Simulation summary

## ThPt2Ge2 [P4/nmm], (100) surface, ending in ThPt2Ge2 over ThPt2Ge2
r2SCAN results
isotropic surface stress f (tensile positive): 3.1 N/m